DFT results

Formula; Space group; System; Functional; Result; lab value
Ag₂PbGeS₄; Ama2, #40; neutral Ge-on-Pb antisite, 32-atom cell; DSH; "calculated widest gap near the Fermi level 2.520 eV; calculated gap between filled and empty levels 2.520 eV"; undoped Ag2PbGeS4 (orthorhombic, Ama2): band gap 1.68 eV
SrTiF5; C2/c; neutral Ti vacancy, 28-atom cell; M06-SX; "calculated widest gap near the Fermi level 5.030 eV; calculated gap between filled and empty levels 5.030 eV; net spin moment of the cell 0.000 μB; largest spin moment on one atom 0.000 μB"; -